First-principles data

CsCl-type IrAl by r2SCAN+D3(BJ) (remark: doubtful) => density of states within about 0.4 eV of the Fermi level 0.270 states/eV per atom
orthorhombic RuAgO$_3$ (Pmmm), neutral vacancy on the O sublattice (VO) (2-fold site), 30-atom supercell by HISS => density of states within about 0.4 eV of the Fermi level 0.277 states/eV per atom
tetragonal Cs$_2$AgPbCl$_6$ (I4/m), neutral vacancy on the Pb sublattice (VPb), 40-atom supercell by HSE12s (remark: doubtful: the average over energy may be far from the value at the Fermi level itself, and can even change the other way) => density of states within about 0.4 eV of the Fermi level 0.118 states/eV per atom
hexagonal Zr$_5$Si$_4$ (P6$_3$/mcm), neutral vacancy on the Zr sublattice (VZr) (7-fold site), 36-atom supercell by r2SCAN+D3(BJ)-ATM => density of states within about 0.4 eV of the Fermi level 0.534 states/eV per atom
trigonal HfZr$_3$Al$_2$C$_2$ (P3m1), neutral interstitial Al (Al$_{i}$), 32-atom supercell by optB88-vdW => density of states within about 0.4 eV of the Fermi level 0.330 states/eV per atom
HfTiZn2 (Fm-3m), neutral Zn vacancy, 32-atom cell by WC => density of states within about 0.4 eV of the Fermi level 0.764 states/eV per atom
chromium gallium carbide MAX phase (P6$_3$/mmc) by r2SCAN-L => density of states within about 0.4 eV of the Fermi level 0.886 states/eV per atom
C14 TiCr2 (P63/mmc), Si substituting for Cr (6-fold site), 1 in 24 by r2SCAN+rVV10 => density of states within about 0.4 eV of the Fermi level 0.727 states/eV per atom
hexagonal Sc$_4$GaC$_2$Sb (P-6m2), neutral vacancy on the C sublattice (VC), 32-atom supercell by DFT (r2SCAN) => density of states within about 0.4 eV of the Fermi level 0.413 states/eV per atom
monoclinic Pt$_3$Cu$_8$ (C2/m), neutral C in an interstitial position (C$_{i}$), 33-atom supercell by hybrid DFT (HSE06) (remark: doubtful: the k-mesh, or the interpolation on it, may be too coarse) => density of states within about 0.4 eV of the Fermi level 0.257 states/eV per atom
triclinic GeSiC (P1), neutral vacancy on the Ge sublattice (VGe) (site 1 of 4), 48-atom supercell by hybrid DFT (HSE06) => density of states within about 0.4 eV of the Fermi level 0.081 states/eV per atom
Ca2MgZn3 (P63/mmc), Cd substituting for Mg, 1 in 6 by rev-vdW-DF2 => density of states within about 0.4 eV of the Fermi level 0.550 states/eV per atom
GeSbTe$_3$, Se dopant on a Sb site (SeSb) in a sheet, on 1 of 8 sublattice sites by DFT (r2SCAN) => density of states within about 0.4 eV of the Fermi level 0.431 states/eV per atom
SrAu2In (R-3m), Ge substituting for In, 1 in 8 by r2SCAN+SOC => density of states within about 0.4 eV of the Fermi level 0.443 states/eV per atom
cubic TiAl$_7$ (Fm-3m), neutral vacancy on the Al sublattice (VAl) (next to 10 Al and 2 Ti), 32-atom supercell by DFT (PBEsol) => density of states within about 0.4 eV of the Fermi level 0.584 states/eV per atom
tetragonal Ta$_4$Pt$_2$CoNiCu$_4$Al$_4$ (I-42m) by BLYP => density of states within about 0.4 eV of the Fermi level 0.423 states/eV per atom